Within HSE06 on r²SCAN geometries, SiGe:Be (F-43m, [Be] = 1.5×10²¹ cm⁻³, 6.25% of the Ge sublattice) (ordered alloy, periodic array of neutral dopants, at the undoped r2SCAN lattice, no spin-orbit coupling) (remark: not checked against measurements; the Fermi level is uncertain) is found to have a hole Fermi energy measured down from the top of the valence band of 0.710 eV and an EC − EF of 1.627 eV.
Within HSE06 on r²SCAN geometries, AlP (F-43m) with Be on 6.25% of the Al sites (1.5×10²¹ cm⁻³) (periodic array of neutral dopants, at the undoped r2SCAN lattice, no spin-orbit coupling) (remark: not checked against measurements) is found to have a valence band maximum minus Fermi energy for the pristine crystal with an equal number of holes in the rigid-band picture of 0.216 eV and a DOS at the Fermi level in the rigid-band approximation (undoped host, same hole density) of 1e+22 per eV per cm³.